Computed values

Task: estimate the hybrid DFT (HSE06) result for GaAl3N3P [Cm] (+3% biaxial strain in the (010) plane, other dimensions held).
Answer: density of states within about 0.2 eV of the Fermi energy 0.025 states/eV per atom, energy difference ΔE with respect to the unstrained lattice 24.59 meV per atom and ⟨σ∥⟩ (tension positive) 9.585 GPa

Task: estimate the DFT (r2SCAN) result for ZrGe (zirconium monogermanide) [P6₃/mmc, hexagonal].
Answer: density of states within about 0.2 eV of the Fermi energy 0.159 states/eV per atom, average band velocity magnitude at EF 5.263 10⁵ m/s, direction-averaged Drude plasma frequency 2.763 eV, free-carrier plasma energy in the ab plane 2.524 eV, bare c-axis plasma frequency ωp,c 3.187 eV and direction-averaged ρλ 42.90 10⁻¹⁶ Ω m²

Task: estimate the DFT (r2SCAN) result for ordered Mg₀.₅Cd₁.₅Pd [P6/mmm, hexagonal].
Answer: density of states within about 0.2 eV of the Fermi energy 0.377 states/eV per atom

Q: What does BEEF-vdW give for Rh₃Sc [Pm-3m, cubic] (cell parameters taken from TaRh₃)?
A: The density of states within about 0.2 eV of the Fermi energy is 0.878 states/eV per atom and the average band velocity magnitude at EF is 4.093 10⁵ m/s.

Task: estimate the optB88-vdW result for Sn7C [Pm].
Answer: density of states within about 0.2 eV of the Fermi energy 0.243 states/eV per atom

Q: What does vdW-DF3-opt1 give for La₄AsPBr₄ [C2/m, monoclinic]?
A: The density of states within about 0.2 eV of the Fermi energy is 0.333 states/eV per atom.

Task: estimate the HISS+SOC result for ZrAu2Ga [Fm-3m].
Answer: density of states within about 0.2 eV of the Fermi energy 0.261 states/eV per atom

Q: What does DFT (r2SCAN) give for RuCoGa2 [P4/mmm] (on the lattice of RuPtGa2)?
A: The density of states within about 0.2 eV of the Fermi energy is 0.447 states/eV per atom, the average band velocity magnitude at EF is 4.473 10⁵ m/s, the spin polarization ratio near the Fermi energy is -44.74 %, the maximum local spin moment is 1.139 Bohr magnetons, the direction-averaged Drude plasma frequency is 4.684 eV and the free-carrier plasma energy in the ab plane is 4.503 eV.

Q: What does MS0 give for BiTi₂ [I4/mmm, tetragonal]?
A: The density of states within about 0.2 eV of the Fermi energy is 1.039 states/eV per atom.

Q: What does hybrid DFT (HSE06) give for Al₂PdHf [P4/mmm, tetragonal]?
A: The density of states within about 0.2 eV of the Fermi energy is 0.328 states/eV per atom, the average band velocity magnitude at EF is 7.595 10⁵ m/s, the GH is 70.13 GPa, the polycrystalline Young's modulus (Hill) is 179.1 GPa, the c11 is 212.2 GPa and the c12 is 105.4 GPa.

Task: estimate the rVV10 result for MgTiAg4 [Cmmm].
Answer: density of states within about 0.2 eV of the Fermi energy 0.502 states/eV per atom

Task: estimate the DFT (r2SCAN) result for PdSrP [I4₁md, tetragonal] (uniaxial [100] strain of -1.5%, laterally clamped).
Answer: density of states within about 0.2 eV of the Fermi energy 0.410 states/eV per atom, energy difference ΔE with respect to the unstrained lattice 1.925 meV per atom and uniaxial stress (tension positive) -1.904 GPa

Q: What does DFT (r2SCAN) give for PbCdAg₂O₄ [I-42m, tetragonal]?
A: The density of states within about 0.2 eV of the Fermi energy is 0.293 states/eV per atom.

Q: What does revTPSS give for Zn₄MoZr [F-43m, cubic]?
A: The density of states within about 0.2 eV of the Fermi energy is 0.422 states/eV per atom.

Task: estimate the vdW-DF2 result for Cu3Au-type CdPt₃.
Answer: density of states within about 0.2 eV of the Fermi energy 1.095 states/eV per atom

Task: estimate the DFT (r2SCAN) result for CuAuTi₄ [P4/mmm, tetragonal] (cell parameters taken from Ti₄NiCu).
Answer: density of states within about 0.2 eV of the Fermi energy 0.515 states/eV per atom, direction-averaged Drude plasma frequency 3.132 eV, free-carrier plasma energy in the ab plane 3.500 eV, bare c-axis plasma frequency ωp,c 2.220 eV, direction-averaged ρλ 18.18 10⁻¹⁶ Ω m² and ρλ figure of merit for basal-plane transport 14.87 10⁻¹⁶ Ω m²